Computed values

Within r2SCAN meta-GGA, tetragonal lanthanum bismuth magnesium oxide (La3BiMgO4) (I4mm) is found to have a calculated density of 7.06 g/cm3, a decomposition energy ΔEd (compound minus competing phases) of 68 meV/atom and a cohesive energy of 5.97 eV/atom.

trigonal AlSi4C4N (P3m1) was studied in r2SCAN meta-GGA, where its theoretical energy band gap equals 1.90 eV.

Within r2SCAN meta-GGA, triclinic NaZn6Mo16TcO56 (P1) is found to have a calculated density of 3.36 g/cm3, a decomposition energy ΔEd (compound minus competing phases) of 72 meV/atom and a cohesive energy of 5.27 eV/atom.

Within r2SCAN meta-GGA, monoclinic titanium cobalt aluminum silicide (Ti2Co2AlSi) (P21/m) is found to have an average volume per atom of 13.5 Å³/atom.

triclinic TlIn5GaO9F3 (P1) was studied in HSE06 hybrid DFT, where its theoretical lowest direct bandgap equals 2.57 eV and its theoretical Eg (with SOC) equals 2.55 eV.

monoclinic AgMgGe22O47 (Pm) was studied in r2SCAN meta-GGA, where its calculated density equals 6.05 g/cm3, its decomposition energy ΔEd (compound minus competing phases) equals 54 meV/atom and its cohesive energy equals 4.88 eV/atom.

Within r2SCAN meta-GGA, K3Ca12Bi4Se3Br9 (R32) is found to have a calculated density of 4.01 g/cm3, a decomposition energy ΔEd (compound minus competing phases) of 91 meV/atom and a cohesive energy of 3.59 eV/atom.

Within r2SCAN+rVV10, tetragonal calcium indium aluminum hydride (CaIn2AlH4) (I-42m) is found to have a magnetic moment of 0.00 μ_B/atom.